Simulation summary

[r2SCAN+rVV10] amorphous SiO2 with 4.1 OH per nm², reaction [C2F3O2]* + MoO2Cl2 → Cl* + [C2F3O2]MoO2Cl at a full inhibitor layer of CF3COOH (bound by CF3COOH + OH* → C2O2F3* + H2O; 3.4 per nm²), less one molecule per cell,, 1.45 nm² cell (remark: an unconfirmed saddle; one patch of a glass that a learned potential made; the slab has a lower form): Bader net atomic charge of the reacting Si at the saddle point = 3.26 e, Bader net atomic charge of the reacting O at the saddle point = -1.31 e, Bader net atomic charge of the reacting Mo at the saddle point = 2.54 e, Bader net atomic charge of the reacting Cl at the saddle point = -0.70 e